wurtzite GaN [P63mc, No. 186], boron–zinc defect pair (B(Ga)–Zn(Ga)) / DFT-r2SCAN / complex binding energy (isolated defects minus complex) for B(Ga)[0] + Zn(Ga)[0] ⇌ (B(Ga)-Zn(Ga))[0]: 0.13 eV / complex binding energy (isolated defects minus complex) for B(Ga)[0] + Zn(Ga)[-] ⇌ (B(Ga)-Zn(Ga))[-]: 0.11 eV
Cs2CuF6 [I4/mmm], (100) surface, ending in 2 F over Cs2CuF2, from the bulk band edges / DFT-r2SCAN / conduction band minimum below the vacuum level: 7.54 eV
orthorhombic Ni4Nb2O9 [Pbcn, No. 60], (101) surface plane, outermost layer O (out of 5 O), subsurface O, Ni, 4 O (out of 5 O), Nb, Ni, Ni2Nb, 6 O, Ni2Nb, Ni, Nb and 5 O / r2SCAN+U / surface formation energy: 1.37 J/m2
CaLaAl3O7 [P21, No. 4], (100) surface plane, outermost layer a half-occupied layer of La, subsurface Ca, from the bulk band edges / DFT-HSE06 / conduction band minimum below the vacuum level: -1.83 eV
CaHg2 [P6/mmm, No. 191], (0001) surface plane, outermost layer Ca, subsurface 2 Hg and, on the other side, outermost layer 2 Hg, subsurface Ca / DFT-r2SCAN / surface energy γ̄ (mean of top and bottom surfaces): 0.67 J/m2 / isotropic part of the mean tensile surface stress: 0.0 N/m
ullmannite-type IrSbS, (100) surface plane, outermost layer SbS, subsurface Ir, from the bulk band edges / DFT-HSE06 / valence band maximum below the vacuum level: 5.87 eV
Ba3Si4P6 [P21/m], (001) surface, ending in 2 P over Ba, from the bulk band edges / DFT-HSE06 / valence band maximum below the vacuum level: 4.62 eV
BaLaAuSeS2 [Cmcm, No. 63], nitrogen at the selenium position, in the growth that favours it most / r2SCAN+rVV10 with HSE06 band edges / formation energy with the Fermi level at midgap: 3.58 eV